the gas-phase reaction [GaF3]2 → 2 GaF3 was studied in r²SCAN-D4//PBE0-D3(BJ), where its dissociation enthalpy at 298 K equals 175.0 kJ/mol.
Within ωB97M(2)//PBE0-D3(BJ), the gas-phase reaction [BMeCl2]2 → 2 BMeCl2 (remark: not checked against measurements; the dimer is a loose pair) is found to have a dissociation enthalpy at 298 K of 10.5 kJ/mol.
Within CCSD(T)//PBE0-D3(BJ), the gas-phase reaction [GaHCl2]2 → 2 GaHCl2 (remark: not checked against measurements) is found to have a dissociation enthalpy at 298 K of 97.5 kJ/mol.
the gas-phase reaction [MoF4]2 → 2 MoF4 was studied in CCSD(T)//PBE0-D3(BJ) (remark: not checked against measurements; a ground state's spin is unsure), where its dissociation enthalpy at 298 K equals 108.2 kJ/mol.
Within CCSD(T)//PBE0-D3(BJ), the gas-phase reaction [AlMe2(OEt)]2 → 2 AlMe2(OEt) (remark: not checked against measurements) is found to have a dissociation enthalpy at 298 K of 252.8 kJ/mol.
the gas-phase reaction [Nb(OMe)5]2 → 2 Nb(OMe)5 was studied in r²SCAN-D4//PBE0-D3(BJ) (remark: not checked against measurements), where its dissociation enthalpy at 298 K equals 133.2 kJ/mol.
Within PBE0-D3(BJ), the gas-phase reaction Mo2Br8 → 2 MoBr4 (remark: not checked against measurements; a ground state's spin is unsure) is found to have a dissociation enthalpy at 298 K of 47.5 kJ/mol and a reaction entropy at 298 K and 1 bar of 167 J/(mol K).
the gas-phase reaction [TaI5]2 → 2 TaI5 was studied in PBE0-D3(BJ) (remark: not checked against measurements), where its dissociation enthalpy at 298 K equals 76.1 kJ/mol and its reaction entropy at 298 K and 1 bar equals 205 J/(mol K).
Within optB88-vdW//PBE0-D3(BJ), the gas-phase reaction Al2(CH3)6 → 2 Al(CH3)3 (remark: not checked against measurements) is found to have a dissociation enthalpy at 298 K of 79.2 kJ/mol.
Within r²SCAN-D4//PBE0-D3(BJ), the gas-phase reaction [InH2Me]2 → 2 InH2Me (remark: not checked against measurements) is found to have a dissociation enthalpy at 298 K of 104.5 kJ/mol.
Within PBE0-D3(BJ), the gas-phase reaction [GeI2]2 → 2 GeI2 (remark: not checked against measurements) is found to have a dissociation enthalpy at 298 K of 100.9 kJ/mol and a reaction entropy at 298 K and 1 bar of 178 J/(mol K).
the gas-phase reaction [GaMe2(OEt)]2 → 2 GaMe2(OEt) was studied in PBE0-D3(BJ) (remark: not checked against measurements), where its dissociation enthalpy at 298 K equals 183.9 kJ/mol and its reaction entropy at 298 K and 1 bar equals 216 J/(mol K).
the gas-phase reaction [Zn(OH)2]2 → 2 Zn(OH)2 was studied in CCSD(T)//PBE0-D3(BJ) (remark: not checked against measurements), where its dissociation enthalpy at 298 K equals 167.9 kJ/mol.
the gas-phase reaction [In(NH2)3]2 → 2 In(NH2)3 was studied in CCSD(T)//PBE0-D3(BJ) (remark: not checked against measurements), where its dissociation enthalpy at 298 K equals 195.5 kJ/mol.
the gas-phase reaction [Zn(nPr)2]2 → 2 Zn(nPr)2 was studied in PBE0-D3(BJ) (remark: not checked against measurements; the dimer is a loose pair), where its dissociation enthalpy at 298 K equals 26.0 kJ/mol and its reaction entropy at 298 K and 1 bar equals 176 J/(mol K).
the gas-phase reaction Rh2Cl6 → 2 RhCl3 was studied in RPBE//PBE0-D3(BJ) (remark: not checked against measurements; a ground state's spin is unsure), where its dissociation enthalpy at 298 K equals 84.8 kJ/mol.
Within RPBE//PBE0-D3(BJ), the gas-phase reaction Hf2Cl8 → 2 HfCl4 (remark: not checked against measurements) is found to have a dissociation enthalpy at 298 K of -27.2 kJ/mol.
the gas-phase reaction [GaMe]2 → 2 GaMe was studied in ωB97M(2)//PBE0-D3(BJ), where its dissociation enthalpy at 298 K equals 25.1 kJ/mol.
Within CCSD(T)//PBE0-D3(BJ), the gas-phase reaction [NbCl5]2 → 2 NbCl5 (remark: not checked against measurements) is found to have a dissociation enthalpy at 298 K of 62.2 kJ/mol.
the gas-phase reaction Mo2Cl10 → 2 MoCl5 was studied in ωB97M-V//PBE0-D3(BJ) (remark: not checked against measurements; a ground state's spin is unsure), where its dissociation enthalpy at 298 K equals 53.0 kJ/mol.
the gas-phase reaction [Sc(OEt)3]2 → 2 Sc(OEt)3 was studied in ωB97M-V//PBE0-D3(BJ) (remark: not checked against measurements), where its dissociation enthalpy at 298 K equals 270.2 kJ/mol, its Gibbs energy of reaction at 298 K and 1 bar equals 192 kJ/mol, its Gibbs energy of reaction at 500 K and 1 bar equals 136 kJ/mol and its Gibbs energy of reaction at 700 K and 1 bar equals 81 kJ/mol.
the gas-phase reaction [AlFCl2]2 → 2 AlFCl2 was studied in PBE0-D3(BJ), where its dissociation enthalpy at 298 K equals 186.3 kJ/mol and its reaction entropy at 298 K and 1 bar equals 194 J/(mol K).
Within r²SCAN-D4//PBE0-D3(BJ), the gas-phase reaction Nb2Cl10 → 2 NbCl5 (remark: not checked against measurements) is found to have a dissociation enthalpy at 298 K of 43.2 kJ/mol.
Within r²SCAN-D4//PBE0-D3(BJ), the gas-phase reaction [BMe2(NEtMe)]2 → 2 BMe2(NEtMe) (remark: not checked against measurements) is found to have a dissociation enthalpy at 298 K of 25.3 kJ/mol.
the gas-phase reaction Cu2(Me-amd)2 → 2 Cu(Me-amd) (Me-amd: N,N'-dimethylacetamidinate) was studied in rev-vdW-DF2//PBE0-D3(BJ) (remark: not checked against measurements), where its dissociation enthalpy at 298 K equals 424.2 kJ/mol.
Within r²SCAN-D4//PBE0-D3(BJ), the gas-phase reaction [ZnH(SH)]2 → 2 ZnH(SH) (remark: not checked against measurements) is found to have a dissociation enthalpy at 298 K of 91.7 kJ/mol.
the gas-phase reaction [In(OH)3]2 → 2 In(OH)3 was studied in CCSD(T)//PBE0-D3(BJ) (remark: not checked against measurements), where its dissociation enthalpy at 298 K equals 207.2 kJ/mol.
Within ωB97M-V//PBE0-D3(BJ), the gas-phase reaction [Zr(vinyl)4]2 → 2 Zr(vinyl)4 (remark: not checked against measurements) is found to have a dissociation enthalpy at 298 K of 70.9 kJ/mol, a Gibbs energy of reaction at 298 K and 1 bar of 4 kJ/mol, a Gibbs energy of reaction at 500 K and 1 bar of -40 kJ/mol and a Gibbs energy of reaction at 700 K and 1 bar of -82 kJ/mol.
the gas-phase reaction [GeMe2]2 → 2 GeMe2 was studied in r²SCAN-D4//PBE0-D3(BJ) (remark: not checked against measurements; a structure keeps a stray imaginary mode), where its dissociation enthalpy at 298 K equals 177.8 kJ/mol.
Within ωB97M(2)//PBE0-D3(BJ), the gas-phase reaction [LaH3]2 → 2 LaH3 (remark: not checked against measurements) is found to have a dissociation enthalpy at 298 K of 305.7 kJ/mol.
Within ωB97M(2)//PBE0-D3(BJ), the gas-phase reaction [V(NH2)4]2 → 2 V(NH2)4 (remark: not checked against measurements; a ground state's spin is unsure) is found to have a dissociation enthalpy at 298 K of 92.8 kJ/mol.
the gas-phase reaction [InMe2Cl]2 → 2 InMe2Cl was studied in ωB97M-V//PBE0-D3(BJ), where its dissociation enthalpy at 298 K equals 134.9 kJ/mol, its Gibbs energy of reaction at 298 K and 1 bar equals 86 kJ/mol, its Gibbs energy of reaction at 500 K and 1 bar equals 50 kJ/mol and its Gibbs energy of reaction at 700 K and 1 bar equals 14 kJ/mol.